Q: What does PBEsol give for orthorhombic Ta3Ge [Cmcm, #63]?
A: The density is 14.93 g/cm³, the energy above competing phases is 111 meV/atom and the states at Fermi level is 0.64 per eV per atom.
In the lab, Ta3Ge (Fe3P type, I-4) shows a density of 14.83 g/cm³ (X-ray density, X-ray powder diffraction).

Q: What does r2SCAN give for tetragonal KNa2Au2 [P42/mnm, #136]?
A: The density is 6.17 g/cm³, the energy above competing phases is 45 meV/atom, the cohesive energy is 2.24 eV/atom and the states at Fermi level is 0.26 per eV per atom.

Q: What does r2SCAN+rVV10 give for orthorhombic Ba6Pt2TlBi [Amm2, #38]?
A: The density is 6.68 g/cm³, the energy above competing phases is 46 meV/atom, the cohesive energy is 3.81 eV/atom and the states at Fermi level is 0.50 per eV per atom.

Q: What does r2SCAN give for LiLaYAuO6 [P21]?
A: The density is 7.25 g/cm³, the energy above competing phases is 36 meV/atom and the cohesive energy is 5.31 eV/atom.